DFT results

When Li2Tl3Br5 (lithium thallium bromide) (Immm) is calculated with r2SCAN+rVV10, the average volume of lithium atoms by Bader partitioning is 3.9 Å³, the average volume of thallium atoms by Bader partitioning is 29.6 Å³ and the average volume of bromine atoms by Bader partitioning is 36.3 Å³.
We ran r2SCAN on Sr2Zn3O5 (strontium zinc oxide) (Immm) and found that its average volume of strontium atoms by Bader partitioning is 15.8 Å³, its average volume of zinc atoms by Bader partitioning is 10.4 Å³ and its average volume of oxygen atoms by Bader partitioning is 13.2 Å³.
When the Ti-Mo-Al compound Ti6MoAl (R-3m) is calculated with r2SCAN, the average volume of titanium atoms by Bader partitioning is 13.9 Å³, the average volume of molybdenum atoms by Bader partitioning is 27.7 Å³ and the average volume of aluminum atoms by Bader partitioning is 23.9 Å³.
When Zr2TiNi4As4 (zirconium titanium nickel arsenide) (Pm) is calculated with r2SCAN, the average volume of zirconium atoms by Bader partitioning is 13.6 Å³, the average volume of titanium atoms by Bader partitioning is 10.6 Å³, the average volume of nickel atoms by Bader partitioning is 13.0 Å³ and the average volume of arsenic atoms by Bader partitioning is 20.6 Å³.
We ran r2SCAN+rVV10 on the Mg-In-Bi compound Mg2In3Bi2 (C2/m) and found that its average volume of magnesium atoms by Bader partitioning is 8.7 Å³, its average volume of indium atoms by Bader partitioning is 29.9 Å³ and its average volume of bismuth atoms by Bader partitioning is 40.4 Å³.
We ran r2SCAN on the Hf-Zr-Ir compound HfZr2Ir (I-42m) and found that its average volume of hafnium atoms by Bader partitioning is 18.2 Å³, its average volume of zirconium atoms by Bader partitioning is 17.5 Å³ and its average volume of iridium atoms by Bader partitioning is 29.2 Å³.
When Ba6CuAg2 (P21/c) is calculated with r2SCAN, the average volume of barium atoms by Bader partitioning is 44.3 Å³, the average volume of copper atoms by Bader partitioning is 39.8 Å³ and the average volume of silver atoms by Bader partitioning is 53.5 Å³.
We ran r2SCAN on Ag3MnCr8S16 (silver manganese chromium sulfide) (R3m) and found that its average volume of silver atoms by Bader partitioning is 20.5 Å³, its average volume of manganese atoms by Bader partitioning is 13.7 Å³, its average volume of chromium atoms by Bader partitioning is 9.8 Å³ and its average volume of sulfur atoms by Bader partitioning is 22.9 Å³.
We ran r2SCAN on the Ti-V-Ru compound TiVRu (P3m1) and found that its average volume of titanium atoms by Bader partitioning is 9.7 Å³, its average volume of vanadium atoms by Bader partitioning is 11.9 Å³ and its average volume of ruthenium atoms by Bader partitioning is 21.1 Å³.
We ran r2SCAN on AgPS (Pnma) and found that its average volume of silver atoms by Bader partitioning is 21.4 Å³, its average volume of phosphorus atoms by Bader partitioning is 17.3 Å³ and its average volume of sulfur atoms by Bader partitioning is 23.6 Å³.
We ran r2SCAN on the In-Ga compound InGa2 (Imma) and found that its average volume of indium atoms by Bader partitioning is 24.0 Å³ and its average volume of gallium atoms by Bader partitioning is 19.7 Å³.
When the Ca-Al-Sn compound Ca8AlSn2 (Immm) is calculated with r2SCAN, the average volume of calcium atoms by Bader partitioning is 18.9 Å³, the average volume of aluminum atoms by Bader partitioning is 69.7 Å³ and the average volume of tin atoms by Bader partitioning is 64.1 Å³.
We ran r2SCAN on GdBiCu2O2S2 (P4mm) and found that its average volume of gadolinium atoms by Bader partitioning is 15.0 Å³, its average volume of bismuth atoms by Bader partitioning is 18.4 Å³, its average volume of copper atoms by Bader partitioning is 12.2 Å³, its average volume of oxygen atoms by Bader partitioning is 12.1 Å³ and its average volume of sulfur atoms by Bader partitioning is 21.9 Å³.
We ran r2SCAN+rVV10 on YVS4 (P-1) and found that its average volume of yttrium atoms by Bader partitioning is 14.6 Å³, its average volume of vanadium atoms by Bader partitioning is 9.5 Å³ and its average volume of sulfur atoms by Bader partitioning is 30.5 Å³.
When Rh3Zn3Ga (Cmmm) is calculated with r2SCAN, the average volume of rhodium atoms by Bader partitioning is 16.8 Å³, the average volume of zinc atoms by Bader partitioning is 12.8 Å³ and the average volume of gallium atoms by Bader partitioning is 13.2 Å³.
We ran r2SCAN+rVV10 on (C4H8O2S2)(C4H6O4) (P-1) and found that its average volume of carbon atoms by Bader partitioning is 7.9 Å³, its average volume of hydrogen atoms by Bader partitioning is 5.0 Å³, its average volume of oxygen atoms by Bader partitioning is 16.5 Å³ and its average volume of sulfur atoms by Bader partitioning is 15.5 Å³.